Computed values

r2SCAN run on Y₃Ni₂Ga₂ (No. 57) finished: 4d-projected local density of states at the Fermi level per eV per yttrium atom = 0.90, 3d-projected local density of states at the Fermi level per eV per nickel atom = 0.51, 4s-projected local density of states at the Fermi level per eV per gallium atom = 0.024, 4p-projected local density of states at the Fermi level per eV per gallium atom = 0.51
HSE06 run on Rb2CdBr3Cl (Immm) finished: calculated minimum direct energy gap = 4.10 eV, calculated energy gap including spin-orbit interaction = 3.75 eV